[G0W0@ωB97X-D3(BJ)//ωB97X-D3(BJ)] gaseous iPrCpH, name: 1-isopropylcyclopentadiene (remark: not checked against measurements): binding energy of occupied level 16 (counted from the highest, with levels of like energy grouped) = 22.3 eV, binding energy of occupied level 17 (counted from the highest, with levels of like energy grouped) = 22.3 eV, binding energy of occupied level 18 (counted from the highest, with levels of like energy grouped) = 25.1 eV, binding energy of occupied level 19 (counted from the highest, with levels of like energy grouped) = 26.5 eV